A surface Si atom (bonded to 4 O, and to O of the adsorbate; 1.5 Å below the adsorbate-free surface's top heavy atom) beside intact adsorbed iPrOH on dehydrated amorphous SiO$_2$ with strained, exposed Si sites and 1.4 free OH/nm² (θ = 0.69 nm⁻²) was studied in HSE06 ΔSCF on r2SCAN+rVV10 geometries (remark: its lab check passed, but had no case like this; one small patch, and a learned potential made the glass; the surface is metastable, as it has a lower form; at best metastable, as a reacted form is lower), where its Si 2p3/2 XPS binding energy referred to the vacuum level of the surface before adsorption and calibrated to a single measured peak equals 109.65 eV and its Si 2p3/2 binding energy shift relative to the substrate peak equals 0.80 eV. Within rev-vdW-DF2, the reaction Me-amd* → CH3NC(CH2)NCH3* + H* on Si-terminated CoSi2(111) (Me-amd: N,N'-dimethylacetamidinate) (remark: this method missed its lab check) is found to have a transition-state energy relative to the adsorbed reactant of 0.87 eV. LiZrSe2 (P-3m1) (r2SCAN structure) was studied in r2SCAN + Boltzmann transport with a constant mean free path (remark: this method missed its lab check; the lattice has imaginary phonons at 295 K in one or more functionals; so anisotropic that a polycrystal's value can lie far from the mean), where its Hall carrier density at 295 K from the absolute value of the average Hall coefficient equals 2.30 ×10²² cm⁻³ and its Hall mobility per nanometre of carrier mean free path (T = 295 K) equals 1.53 cm²/Vs. Within B2GP-PLYP-D3(BJ)//ωB97X-D3(BJ), Ru(CO)(N$_2$)(g) dissociating to Ru(CO)(g) and N$_2$(g) (remark: not checked against measurements) is found to have a D_0 of 0.92 eV. Within r2SCAN meta-GGA, a Ga vacancy near the interface of pseudomorphic Al0.5Ga0.5N on GaN(0001) (6.0 Å into the Al0.5Ga0.5N from interface 2, the N face, (000-1), of GaN against Al0.5Ga0.5N, at a site bonded to 4 N) (remark: one site in one model; the defect moves or rebonds away from this site; includes a wider rearrangement of the stack; not converged with the cell's size; the same calculation in HSE06 missed its lab check) is found to have an effective correlation energy U for defect charge q = +3 of 0.88 eV. zinc blende Al0.75Sc0.25N with Zn on 8.33% of the cation sites and Si on 8.33% of the cation sites (stress-free, one quasi-random Al28Sc12Si4Zn4N48 cell) was studied in DFT-LDA (remark: not checked against measurements), where its energy difference from the wurtzite phase, E − E$_{wurtzite}$ equals 88.8 meV per formula unit. Within PBE0-D3(BJ), gaseous Y(guan)3 (guan: N,N'-diisopropyl-2-dimethylamidoguanidinato) is found to have an electric dipole moment of 0.00 D, a highest occupied molecular orbital (HOMO) energy of -5.53 eV, a theoretical HOMO-LUMO energy gap of 5.28 eV, an E$_{ZPE}$ of 2282.3 kJ mol⁻¹, a standard molar entropy S°_m(298 K) of 1089 J/(mol K) and a harmonic ν̃ of the most intense IR band of 1557 cm-1. Ca$_2$MgPt$_2$ (Immm) (r2SCAN-relaxed structure, a < b < c) was studied in r2SCAN + SOC + Boltzmann transport with a constant mean free path (remark: the same calculation in r2SCAN missed its lab check; a component's sign depends on the scattering that is assumed), where its ordinary Hall effect (OHE) coefficient in a weak a-axis magnetic field at 295 K (negative for electrons) equals -0.240 ×10⁻¹⁰ m³/C, its ordinary Hall coefficient R$_0$ at 295 K in a weak field parallel to b (negative for electron-like carriers) equals -2.32 ×10⁻¹⁰ m³/C, its 295 K low-field ordinary Hall coefficient (B along c, electrons negative, holes positive) equals -1.06 ×10⁻¹⁰ m³/C and its ordinary Hall effect (OHE) coefficient averaged over orientations at 295 K (weak field, negative for electrons) equals -1.21 ×10⁻¹⁰ m³/C.